{"formula": "amorphous In-Ga mixed oxide with a molar In-to-Ga ratio of 3:1", "case": "metal with a share of the trapped electrons at interstitial H (charge -1; with two electrons trapped on metals)", "xc": "HSE06 on r2SCAN geometries", "remark": "such values missed their lab check, which had only other elements; a learned potential made the glass; most sites may ionize in a larger cell; some sites aren't minima in HSE06; most sites include a lasting rearrangement of the glass; most sites are probably less stable than at charge +1", "unsigned ¹¹⁵In QCC (C_Q), avg. of the 13 sites with In–O CN of 5 [MHz]": 217}
{"formula": "amorphous In-Ga-Zn oxide (In:Ga:Zn = 5:1:3)", "case": "metal with a share of the trapped electrons at interstitial H (charge -1; with two electrons trapped on metals)", "xc": "r2SCAN meta-GGA", "remark": "such values missed their lab check, which had only other elements; a learned potential made the glass; most sites may ionize in a larger cell; some sites aren't minima in HSE06; most sites include a lasting rearrangement of the glass; most sites are probably less stable than at charge +1", "unsigned ¹¹⁵In QCC (C_Q), avg. of the 7 sites with In–O CN of 5 [MHz]": 202}
{"formula": "amorphous In-Ga-Zn oxide (In:Ga:Zn = 2:1:3)", "case": "nearest metal to an H on metal at an O vacancy holding two H (charge +2)", "xc": "LAK on r2SCAN geometries", "remark": "such values missed their lab check, which had only other elements; a learned potential made the glass; some sites include a lasting rearrangement of the glass", "mean abs(C_Q) of ¹¹⁵In over 4 sites where the atom is In [MHz]": 297, "lowest absolute value of C_Q(¹¹⁵In) across 4 sites occupied by indium [MHz]": 200, "largest absolute ¹¹⁵In quadrupole coupling constant C_Q among 4 sites where the atom is In [MHz]": 446, "1σ width of the distribution of indium-115 quadrupolar coupling (C_Q) magnitudes over 4 In sites [MHz]": 105}